Simulation summary

Crystal & Case & Theory & Remark & Result \\
\hline
distorted, bare (100) slab of cubic TaN & surface Ta atom (bonded to H and 5 N; 0.7 Å below the adsorbate-free surface's top heavy atom; one of 2 alike) beside intact adsorbed SiH2(NHtBu)2, coverage 0.65 per nm² & PBEsol ΔSCF on r2SCAN+rVV10 geometries & its lab check passed, but had no case like this; the thin slab distorts; the surface is metastable, as it has a lower form; the slab is probably too thin, so it may be 0.4 eV off & Ta 4f7/2 core-level shift with respect to the substrate line -0.34 eV \\
ZrO$_2$(-111) (monoclinic, clean surface) & Ta atom (bonded to 5 N, and to O of the surface) of intact adsorbed Ta(NMe2)5, coverage 0.75 per nm² & PBEsol ΔSCF on r2SCAN+rVV10 geometries & not checked against measurements; partly dissociated, with a bond stretched by over 18%; less sure for a transition metal in a compound & Ta 4f7/2 CLS relative to Ta with 5 N neighbors in gaseous Ta(N(CH3)2)5 0.80 eV \\
HfO$_2$(001) (monoclinic, clean surface) & Ta atom (in C10H30N5Ta; bonded to 5 N, and to O of the surface) of reacted Ta(NMe2)5 (split into C8H24N4Ta (on Hf and O) and C2H6N (on Hf)), coverage 0.95 per nm² & PBEsol ΔSCF on r2SCAN+rVV10 geometries & not checked against measurements; the surface is metastable, as it has a lower form; includes a rearrangement of the slab; other products may be lower; less sure for a transition metal in a compound & Ta 4f7/2 CLS relative to Ta with 5 N neighbors in gaseous Ta(N(CH3)2)5 1.30 eV \\
amorphous Ta$_2$O$_5$ with 4.7 OH groups/nm² & Ta atom (in C6H19N3OTa; bonded to 3 N and O, and to 2 O of the surface) of the adsorbed product of the step O-Ta(NMe2)4* + H2O → O-Ta(NMe2)3(OH)* + HNMe2 (earlier: Ta(NMe2)5 binds at O-H and loses NMe2 as HNMe2), coverage 0.79 per nm² & PBEsol ΔSCF on r2SCAN+rVV10 geometries & not checked against measurements; one small patch, and a learned potential made the glass; the surface is metastable, as it has a lower form; the product may have lower forms; less sure for a transition metal in a compound & Ta 4f7/2 CLS relative to Ta with 5 N neighbors in gaseous Ta(N(CH3)2)5 0.37 eV \\